DFT results

At the harmonic transition-state theory on r2SCAN+rVV10//rev-vdW-DF2 level, CH<sub>3</sub>CH(C)NCHCNCCH<sub>2</sub>(ads) → CH<sub>3</sub>CH(C)NCHCNCCH(ads) + H(ads) on the Ni(111) surface (remark: the same calculation in rev-vdW-DF2 missed its lab check on barriers; close to its periodic image, so may depend on the cell's size) shows a log10 k<sub>fwd</sub> (s⁻¹) at 200 °C of 7.6, a log10 k<sub>fwd</sub> (s⁻¹) at 300 °C of 8.6, a log10 k<sub>fwd</sub> (s⁻¹) at 400 °C of 9.3 and a base-10 logarithm of the per-site reverse rate constant in s⁻¹ at 300 °C and unit coverages of 6.8. According to r2SCAN ΔSCF on r2SCAN+rVV10 geometries, an N atom (bonded to H, and to 2 Al and Ni of the surface) of intact adsorbed NH on clean NiAl(110) surface (adsorbed at an areal density of 1.08/nm²) (remark: its lab check passed, but had no case like this) has a N 1s core-electron binding energy (CEBE) from E<sub>F</sub> on a scale anchored to one measured line of 396.77 eV. According to r2SCAN+rVV10, the reaction HfCl4 → HfCl3* + Cl* at a full inhibitor layer of hexafluoroacetylacetone (enol) (bound by Hhfac → C5HO2F6* + ½ H2; 2.7 per nm²) on clean (111) facet of Cu (simulation cell cross-section 1.48 nm²) (remark: not checked against measurements; the inhibitors move aside, over an unknown barrier) has a reaction energy to the adsorbed products, relative to the separated reactants of -1.38 eV. According to transition-state theory on ωB97M-V//PBE0-D3(BJ), the gas-phase reaction GeH4 + H2S → GeH3(SH) + H2 (remark: not checked against measurements; the barrier from the reactants' complex may be much higher) has a log10(k<sub>obs</sub>/s⁻¹) under pseudo-first-order conditions, 100 Pa co-reactant, 200 °C of -21.3, a log10(k<sub>obs</sub>/s⁻¹) under pseudo-first-order conditions, 100 Pa co-reactant, 300 °C of -16.8 and a log10(k<sub>obs</sub>/s⁻¹) under pseudo-first-order conditions, 100 Pa co-reactant, 400 °C of -13.6. According to ωB97M-V/C-PCM//B3LYP-D4, the reaction of GeH<sub>3</sub>-OH with the HF<sub>2</sub>⁻ ion in water that breaks the Ge-O bond (3 additional explicit water molecules, 1 M etchant, associative mechanism) (remark: this method missed its lab check) has a relative Gibbs energy of the pre-reactive complex (25 °C, separated reactants as zero) of 19.7 kJ mol⁻¹, a ΔG(separated reactants → intermediate adduct) at 25 °C of 19.4 kJ mol⁻¹ and a relative free energy of the product complex (PC) at 25 °C, with the sum of the isolated reactants set to zero of 7.5 kJ mol⁻¹. According to r2SCAN+rVV10, Ni on Ta(110) in pseudomorphic registry (2-monolayer film) has a work function (WF) of 4.15 eV, a d<sub>min</sub>(first layer–Ta_sub) of 2.52 Å, a Bader partial charge per atom in the first layer of -0.45 e, a top-layer spin magnetic moment per atom (Hirshfeld, absolute value) of 1.07 μB and a top-layer d-band centroid relative to the Fermi energy of -1.79 eV. According to HSE06 on r2SCAN geometries, an O atom (bonded to 1 In, 1 Ga and 1 Zn; to 1 In, 1 Ga and 2 Zn without the defect; 3.18 Å from the defect) at an O vacancy (charge 0; the missing O was bonded to 2 In and 1 Ga; nearest metals Ga at 1.6 Å, In at 1.7 Å, In at 2.2 Å, Zn at 2.7 Å and Ga at 2.7 Å) in amorphous phase of In-Ga-Zn-O with 1:3:2 cation stoichiometry (remark: such values missed their lab check; a learned potential made the glass) has a C_Q (e²qQ/h) of ¹⁷O of 4.76 MHz. At the transition-state theory on HSE06-D3(BJ)//r2SCAN+rVV10 level, TiCl4 adsorbed on a-Al<sub>2</sub>O<sub>3</sub> with an OH site density of 7.2 sites/nm² (simulation cell cross-section 1.11 nm²) (remark: not checked against measurements; one patch of a glass that a learned potential made; the slab has a lower form) shows an E<sub>a</sub>(molecular desorption, 250 °C) in the Arrhenius rate law of 1.64 eV, a log10(k<sub>des</sub>/s⁻¹) for molecular desorption at 150 °C of -1.7, a log10(k<sub>des</sub>/s⁻¹) for molecular desorption at 250 °C of 2.0, a log10(k<sub>des</sub>/s⁻¹) for molecular desorption at 350 °C of 4.6 and a log10(k<sub>des</sub>/s⁻¹) for molecular desorption at 450 °C of 6.4. According to r2SCAN meta-GGA, Ta at the Σ3 (111)[1-10] symmetric tilt grain boundary in bcc Mo (most stable site, one solute atom per 0.69 nm²) has a nearest Mo neighbor distance of the Ta solute of 2.71 Å, a q<sub>Bader</sub> of the Ta solute of 0.67 e and a Ta solute Voronoi volume of 17.7 Å3. According to PBE0-D3(BJ), the gas-phase reaction ZnMe(NEt2) → ZnMe + NEt2 (remark: not checked against measurements) has a bond dissociation enthalpy (BDE) at 298 K of 282.1 kJ mol⁻¹ and a ΔS(298 K, 1 bar) for the reaction of 166 J/(mol K). According to rev-vdW-DF2, NH<sub>2</sub> adlayer on Al-terminated Al<sub>3</sub>Ti(110) (cell cross-section 1.4 nm^2) (remark: not checked against measurements; the surface itself rearranges; may be far too high, as forms that rebuild the surface were set aside) has a ΔE<sub>f</sub> per adsorbate at 12.9 nm^-2 vs. NH<sub>3</sub>(g) and H<sub>2</sub>(g), mean of -0.70 eV and a ΔE<sub>f</sub> per adsorbate at 15.0 nm^-2 vs. NH<sub>3</sub>(g) and H<sub>2</sub>(g), mean of -0.39 eV. At the HSE06 hybrid DFT level, V_O in TiN(111)/o-Hf<sub>0.5</sub>Zr<sub>0.5</sub>O<sub>2</sub>/TiN(111) with 5.6 excess O/nm² (o-Hf<sub>0.5</sub>Zr<sub>0.5</sub>O<sub>2</sub>, interface 2, distance to outer electrode plane 3.8 Å, first shell 1 Hf + 2 Zr, 6.3×10¹³/cm²) (remark: one site in one model; includes a false magnetism of the electrode; only its sign was checked against measurements) shows a ΔΦ<sub>e</sub>, positive for increasing effective work function of 0.03 eV. At the r2SCAN on r2SCAN+rVV10 geometries level, one H2 molecule in amorphous Si4O5N2 (at one cell's lowest site, centred 2.76 Å from the nearest atom of the undisturbed glass, closest contact H to O 2.45 Å) (remark: not checked against measurements; a learned potential made the glass) shows a ΔE<sub>sol</sub> (free gas → dissolved state, negative if exothermic) of -0.01 eV. According to HSE06 hybrid DFT, H_i in a-In-Ga-Zn-O (In:Ga:Zn = 1:1:2) (sample #2, 162 atoms) (remark: a learned potential made the glass; the activation energy is too high, to judge by measurements) has an effective long-range hopping barrier with the deepest site as energy zero, charge +1 of 1.17 eV. At the HSE06 on r2SCAN geometries level, an In atom (bonded to 5 O; 2.72 Å from the defect) at an O vacancy holding one H (charge +1; as H on metal; the missing O was bonded to 2 In and 1 Ga; nearest metals Ga at 1.9 Å, In at 2.1 Å, In at 2.7 Å, In at 3.5 Å and In at 3.6 Å) in amorphous form of InGaZnO<sub>4</sub> (remark: such values missed their lab check, which had only other elements; a learned potential made the glass) shows a quadrupole coupling constant C_Q of ¹¹⁵In of -294 MHz. According to ωB97M-V//r2SCAN+rVV10, an inhibitor layer of 2,2,6,6-tetramethyl-3,5-heptanedione (enol) (bound by Hthd + OH* → C11H19O2* + H2O) on a-HfO<sub>2</sub> with an OH site density of 6.7 sites/nm² (simulation cell cross-section 1.19 nm²) (remark: r2SCAN+rVV10 missed its lab check on layers' densities and losses; one patch of a glass that a learned potential made) has a saturation density of molecules, until sites are exhausted or further molecules bind over 1.1 eV more weakly than the first of 1.7 molecules per nm².